First-principles data

formula	symmetry	case	method	remark	result
GaIn3P4	P-4m2	ε_biax = -0.8% in the (001) plane	GFN1-xTB (tight binding)	-	strain energy E_s 0.855 meV/atom; half-trace of the in-plane stress tensor (compression negative) -0.680 GPa
Pb2ZrTiO6	Pmm2	+2% biaxial strain in the (010) plane	DFT (PBE)	-	strain energy E_s 4.140 meV/atom; half-trace of the in-plane stress tensor (compression negative) 2.398 GPa
AlGaIn2Sb4	Cm	ε_biax = +4.5% in the (001) plane	DFT-LDA	-	strain energy E_s 31.26 meV/atom; half-trace of the in-plane stress tensor (compression negative) 3.453 GPa
NaLiO	P4/nmm	-2.4% (001) biaxial strain, out-of-plane dimension fixed	MACE-MPA-0+D3(BJ) (machine-learned potential)	-	strain energy E_s 6.363 meV/atom; half-trace of the in-plane stress tensor (compression negative) -4.728 GPa
Al2CTe	R3m	shear strain of +4.5% between the [1-100] and [0001] directions	DFT (PBEsol)	-	strain energy E_s 2.089 meV/atom; shear stress τ 0.746 GPa
tungsten disulphide (WS2)	P63/mmc	ε_biax = +3.6% in the (0001) plane	optB88-vdW	-	strain energy E_s 40.53 meV/atom; half-trace of the in-plane stress tensor (compression negative) 9.240 GPa
Co2CuAl3	C2/m	-1.2% biaxial strain in the (001) plane	PET-OMat-S (machine-learned potential)	-	strain energy E_s 2.782 meV/atom; half-trace of the in-plane stress tensor (compression negative) -2.983 GPa
NiAs-type chromium monotelluride	P63/mmc	shear strain of +1.5% between the [11-20] and [0001] directions	PET-OMat-S (machine-learned potential)	-	strain energy E_s 0.410 meV/atom; shear stress τ 0.386 GPa
FeRuBi2O6	R3	ε_biax = -1.2% in the (0001) plane	MACE-MPA-0 (machine-learned potential)	not the ground state	strain energy E_s 2.382 meV/atom; half-trace of the in-plane stress tensor (compression negative) -2.521 GPa
Ni2FeMn	Pmmm	+2.4% (001) biaxial strain, out-of-plane dimension fixed	SevenNet-0 (machine-learned potential)	not the ground state	strain energy E_s 11.69 meV/atom; half-trace of the in-plane stress tensor (compression negative) 6.380 GPa
zinc-blende indium(III) nitride	-	+2% [111] uniaxial strain	DFT (PBE)	-	strain energy E_s 3.657 meV/atom; stress along the uniaxial loading direction (positive for tension) 3.929 GPa
TiZrHfN3	Imm2	+1.6% [100] uniaxial strain	PET-OMAD-S (machine-learned potential)	-	strain energy E_s 2.630 meV/atom; stress along the uniaxial loading direction (positive for tension) 4.848 GPa
InScN2	R-3m	ε_biax = -0.75% in the (0001) plane	AM05	-	strain energy E_s 1.944 meV/atom; half-trace of the in-plane stress tensor (compression negative) -3.424 GPa
CuAu-ordered AgInSe2	P-4m2	+3% biaxial strain in the (110) plane	r2SCAN+rVV10	-	strain energy E_s 5.006 meV/atom; half-trace of the in-plane stress tensor (compression negative) 0.945 GPa
InCe3	Pm-3m	ε_biax = +1.5% in the (110) plane	PET-OMat-S (machine-learned potential)	-	strain energy E_s 3.829 meV/atom; half-trace of the in-plane stress tensor (compression negative) 1.411 GPa
boron thiophosphate (BPS4)	I222	+3.6% (001) biaxial strain, out-of-plane dimension fixed	rev-vdW-DF2	-	strain energy E_s 15.16 meV/atom; half-trace of the in-plane stress tensor (compression negative) 3.148 GPa